Calculated properties

| Compound | Space group | System | measured | Theory | Result |
|---|---|---|---|---|---|
| Ga4GeSb2Se | I-42m, no. 121 | Ag interstitial | - | the study of a defect (r2SCAN, against HSE06's band edges) | E_f(defect) at EF = (EV + EC)/2 for the most favorable chemical potentials 1.31 eV; interstitial E_f at EF = Eg/2 (elemental chemical potential) 1.31 eV |
| Ge3As2Te6 | R-3m, no. 166 | - | - | r2SCAN+D4 | net magnetization 0.00 Bohr magnetons per atom |
| C6H4O4N2 | P-1 | - | - | hybrid DFT (HSE06) | calculated E_gap 3.47 eV |
| Cu8Mg4Ge4Te15Se | Cm | (100) surface | - | DFT (r2SCAN) | surface energy σ 0.33 J m-2 |
| SiTe (010) surface | Cmc21, no. 36 | - | - | HSE06, as a correction to r2SCAN+rVV10 | IP (HSE06, most stable facet) 4.76 eV; depth of the HSE06 conduction band minimum below the vacuum level 3.65 eV |
| OsInO4 | P21/c, no. 14 | - | - | DFT (r2SCAN) | maximum atomic magnetic moment μ_max 1.20 μB; net magnetization 0.00 T; min(E_non-FM) − EFM -181.5 meV per magnetic atom |
| InTe3 | Im-3, no. 204 | - | - | hybrid DFT (HSE06) | calculated E_gap 0.00 eV |
| Ti26Hf13C26N | P3, no. 143 | no spin | - | DFT (r2SCAN) | D_calc 7.58 g/cc; cohesive energy Ec 7.07 eV per atom; electronic DOS g(EF) 0.565 per eV per atom |
| K4P2O7 | P63/mmc, no. 194 | - | K4P2O7 (phase not stated): formation enthalpy -3202 kJ/mol | hybrid DFT (HSE06) | formation energy per atom -2.32 eV per atom |
| La2MgO2Se2 | P-4m2 | - | - | DD-RSH-CAM with spin-orbit coupling | calculated E_gap 4.09 eV |
| Ag2GeTe2Se (100) surface | Cmc21, no. 36 | - | - | r2SCAN+rVV10 | surface energy σ 0.24 J m-2 |
| VNiB | Pnma | - | - | DFT (r2SCAN) | B0 280 GPa |
| ScPS4 | P-1, no. 2 | - | - | evGW0 | calculated E_gap 3.61 eV |
| Bi3Ni | Im-3, no. 204 | - | Bi3Ni (Pnma): density 10.9 g/cm³ (single crystal, X-ray density, X-ray diffraction) | r2SCAN+rVV10 | D_calc 10.52 g/cc; energy relative to competing phases 15 meV per atom; cohesive energy Ec 3.12 eV per atom; electronic DOS g(EF) 0.61 per eV per atom |
| Na2MgBr2Cl2 | Pbam | - | - | r2SCAN+rVV10 | net magnetization 0.00 Bohr magnetons per atom |
| Zr6C3O2 | C2/m, no. 12 | - | - | DFT (r2SCAN) | V/N 13.8 Å3/atom |
| K2TeO3 | P-3 | (0001) surface | - | DFT (r2SCAN) | surface energy σ 0.24 J m-2 |
| Ge38Sb7NI8 | R3, no. 146 | - | - | HSEsol | formation energy per atom -0.05 eV per atom |
| Cu3PtLa4 | Pm, no. 6 | - | - | DFT (r2SCAN) | r.m.s. velocity on the Fermi surface 2.94 10⁵ m/s; ωp,a 2.65 eV; ħω_p,b 2.97 eV; c-axis plasma frequency 2.99 eV |
| ZrY2O5 | Pnma, no. 62 | - | - | DFT (r2SCAN) | B0 159 GPa |
| VSe5 | P-1, no. 2 | no spin | - | r2SCAN+rVV10 | D_calc 5.10 g/cc; cohesive energy Ec 3.45 eV per atom |
| CaSr2O3 | Fddd, no. 70 | - | - | DFT (r2SCAN) | net magnetization 0.00 Bohr magnetons per atom |
| cubic Laves phase Pd2Sr (111) surface | Fd-3m, no. 227 | - | - | DFT (r2SCAN) | work function φ 2.48 eV |
| RuMo2B2 (221) surface | Pnnm, no. 58 | - | - | DFT (r2SCAN) | surface energy σ 2.74 J m-2 |